Calculated properties

An O atom (in C12H29HfO4; bonded to C and Hf; one of 3 alike) of reacted Hf(OiPr)4 (turned into C12H29HfO4 (with H from the slab, on O)) on α-cristobalite SiO₂ (101) with silanol number α_OH = 4.9 nm⁻² (single silanols) (coverage 0.61 per nm²) was studied in r²SCAN ΔSCF on r²SCAN+rVV10 geometries (remark: not checked against measurements; other products may be lower), where its core-level O 1s binding-energy shift (relative to O bonded to C and Hf in gaseous Hf(OiPr)4) equals -0.36 eV, its initial-state part of the O 1s shift (relative to O bonded to C and Hf in gaseous Hf(OiPr)4) equals 0.23 eV and its final-state (screening) part of the O 1s shift (relative to O bonded to C and Hf in gaseous Hf(OiPr)4) equals -0.59 eV.